Computed values

[r2SCAN] Zr₅Al₄ (space group #193), aluminum-site indium (13-fold site), 1 of 16 replaced: near-Fermi-level density of states (DOS, window half-width ≈ 0.4 eV) = 0.800 states/eV per atom
[HSE06] W2Mo4AlGa (space group Pmmm): ΔHf = -0.14 eV/atom
[r2SCAN] AgTl₃Te₂ (space group #14), neutral tellurium antisite on the silver site, 24 atoms/cell: average outward relaxation of the first-neighbor shell around the defect = 0.356 Å, maximum displacement of a host atom from its unrelaxed position = 0.968 Å
[LDA] SnGe11Si4 (space group P1), neutral Ge vacancy (site 7 of 11), 32-atom cell, from the pure elements (remark: doubtful: it includes the strain energy of another functional's geometry): defect formation enthalpy ΔHf = 2.65 eV
[HSE12s] Zr₃US₄Se₄ (space group #6): net spin moment = 0.17 μ_B/atom
[PBEsol] Au3In (space group Pm-3m), neutral In vacancy, 32-atom cell (remark: doubtful): near-Fermi-level density of states (DOS, window half-width ≈ 0.4 eV) = 0.325 states/eV per atom
[HSE06] Ca5Ag (space group C2/m), neutral Ag vacancy, 36-atom cell: near-Fermi-level density of states (DOS, window half-width ≈ 0.4 eV) = 0.849 states/eV per atom
[r2SCAN+rVV10] Sr₂MnO₃Cl (space group #129), (100) face, 3.9 Å thick film: IP = 4.18 eV
[SevenNet-l3i5 (machine-learned potential)] Ca2Pt3NiSi4 (space group P-4m2), neutral Si vacancy (site 2 of 3), 30-atom cell, from the pure elements: defect formation enthalpy ΔHf = 1.08 eV
[LDA] hexagonal LiO (space group P63/mmc), Ti substituting for Li (site 2 of 2), 1 in 16 (remark: doubtful: it includes the strain energy of another functional's geometry): energy of substitution = -4.98 eV
[HSE06] Zr₃Fe (space group #63), (100) face, 4.9 Å thick film: vacuum work function = 3.26 eV
[r2SCAN] NiNb2S4Se2, Sb substituting for S (next to 3 Nb) in a sheet, 1 in 12: unit-cell edge length a = 3.342 Å, unit-cell parameter b = 17.74 Å, z_max − z_min of the atomic positions = 3.763 Å, per-atom area change ΔA/A0 = -1.107 %
[MACE-MPA-0 (machine-learned potential)] Sc₃ZrO₆ (space group #11), oxygen-site arsenic (site 2 of 6), 1 of 24 replaced: energy of substitution = 7.53 eV
[HSE06] Y₂MnGa₃ (space group #194), (101̄0) face, 4.8 Å thick film: net spin moment = 0.58 μ_B/atom
[PBEsol] trilithium arsenide (space group #71): calculated band gap Eg = 1.16 eV
[PBEsol] BaPbZr2O6 (space group Cm), F substituting for O (site 2 of 4), 1 in 24: calculated widest band gap in the vicinity of the Fermi level = 3.557 eV, calculated E_LUMO − E_HOMO = 0.000 eV
[r2SCAN+SOC] Li₂PtAl (space group #216), (110) face, 6.4 Å thick film: vacuum work function = 3.80 eV
[LDA] calcium fluorotitanate (space group #225) (remark: doubtful: it includes the strain energy of another functional's geometry): ΔHf = -3.82 eV/atom
[r2SCAN+SOC] Sc₄GeTe₃ (space group #65), tellurium-site iodine (site 2 of 2), 1 of 12 replaced (remark: doubtful: it includes the strain energy of another functional's geometry): energy of substitution = 1.21 eV
[r2SCAN] Sr₂Cu₄SnGe₃ (space group #115), neutral copper antisite on the tin site, 40 atoms/cell: near-Fermi-level density of states (DOS, window half-width ≈ 0.4 eV) = 0.395 states/eV per atom
[r2SCAN+rVV10] K₂PbHgCl₆ (space group #146), potassium-site rubidium (site 2 of 2), 1 of 6 replaced (remark: doubtful: it includes the strain energy of another functional's geometry): energy of substitution = -0.09 eV
[mBEEF] FrKI₂ (space group #166): electron effective mass = 0.37 m₀
[PET-OMat-S (machine-learned potential)] Pt₄Cu₅Ge (space group #2) (remark: without LO-TO splitting): top zone-centre optical mode = 218 1/cm
[r2SCAN] LaSi (space group Cmcm): near-Fermi-level density of states (DOS, window half-width ≈ 0.4 eV) = 0.647 states/eV per atom, GH = 45.98 GPa, aggregate Young's modulus Y (VRH) = 112.4 GPa, Poisson's ratio (Hill) = 0.222, longitudinal sound velocity vl (polycrystalline) = 4.893 km s⁻¹, transverse sound velocity vt of the polycrystalline aggregate = 2.924 km s⁻¹
[r2SCAN] Ra₂PdO₃ (space group #71), (100) face, 7.9 Å thick film: calculated band gap Eg = 0.00 eV
[HSE06] simple cubic polonium, (001) face, 9.9 Å thick film (remark: doubtful: it includes the strain energy of another functional's geometry): surface formation energy = 0.14 J m⁻²
[PBEsol+DMFT] Ru2Si (space group Pnma): maximum dynamically screened moment of a d shell in the paramagnetic state = 0.110 μB, largest unscreened (instantaneous) d-shell local moment = 1.501 μB
[r2SCAN-L] cubic Laves phase NbCo₂, cobalt-site lead, 1 of 16 replaced (remark: doubtful: it includes the strain energy of another functional's geometry): energy of substitution = 2.20 eV
[SCAN+rVV10] CdHg₂STe₂ (space group #44), (100) face, 11.2 Å thick film: IP = 5.22 eV
[WC] copper(I) tetracyanoborate (space group #215), copper-site titanium, 1 of 4 replaced: net spin magnetic moment per cell = 0.999 μB, maximum atom-resolved spin moment = 0.568 μB
[optPBE-vdW] NbIr₃ (space group #221), iridium-site cadmium, 1 of 24 replaced: energy of substitution = 2.11 eV
[PBEsol] CsAuClF₂ (space group #12), (100) face, 9.4 Å thick film: surface formation energy = 0.18 J m⁻²